O4 P1 Tb1 [I4₁/amd], Tb-site Mg by hybrid DFT (HSE06) (remark: further charges may be stable; 4f levels left out) => (0/-) acceptor level above the valence band 0.64 eV, (0/-) acceptor level below the conduction band 7.24 eV
ordered Mg₀.₁₂₅Zn₀.₈₇₅O [P3m1], migration of the Mg interstitial, ion charge: 2, path: the easiest by r2SCAN on a learned potential's paths => migration energy barrier 1.04 eV
garnet Y₃Al₅O₁₂, migration of the N interstitial, charge state -1 by hybrid DFT (HSE06) (remark: this method missed its lab check) => [1 1 1̄] migration barrier 1.06 eV
(100)-oriented A15 Mo₃Sn surface [Pm3̄n], terminated by Mo over Mo₂Sn and, on the other side, terminated by Mo₂Sn over Mo by DFT (r2SCAN) => mean specific surface energy 2.31 J/m2, average of the principal surface stresses (mean of both faces, tension positive) 2.7 N/m
Ag1 As1 O6 Te1 [P3̄1c], As-site Si by r2SCAN with HSE06 band edges (remark: further charges may be stable) => unpaired electron count at charge 0 1, unpaired electron count at charge -1 0.00
Al6 F21 Na1 Rb2 [C2], Al-site Mg, 4c site (0.19, 0.72, 0.31) by r2SCAN with HSE06 band edges (remark: further charges may be stable; By its imaginary polar vibration the perfect crystal would distort at 0 K, and these numbers are for the undistorted form) => (0/-) acceptor level above the valence band 3.54 eV, (0/-) acceptor level below the conduction band 6.03 eV
Sr2NF [Fd-3m], S on F's site, in the growth that favours it most by r2SCAN with HSE06 band edges (remark: further charges may be stable) => defect formation enthalpy with the Fermi energy at midgap 1.20 eV
Ba1 F6 Sn1 [R3̄], interstitial H by hybrid DFT (HSE06) => (+/-) transition level above the valence band 6.21 eV, (+/-) transition level below the conduction band 1.64 eV